Simulation summary

At the r2SCAN level, amorphous B46Na28Si26 oxide (remark: a learned potential made the glass) shows a DC dielectric constant of 5.17.
At the r2SCAN level, glassy 59.9HfO$_{2}$·27.1TiO$_{2}$·8.5Lu$_{2}$O$_{3}$·4.5Sc$_{2}$O$_{3}$ (remark: a learned potential made the glass) shows a DC dielectric constant of 18.7.
According to r2SCAN, glassy Si$_{0.61}$Y$_{0.39}$O$_{0.688}$N$_{0.745}$ (remark: a learned potential made the glass) has a DC dielectric constant of 13.1.
At the r2SCAN level, glassy 56SiO$_{2}$·44CaO (remark: a learned potential made the glass) shows a DC dielectric constant of 7.51.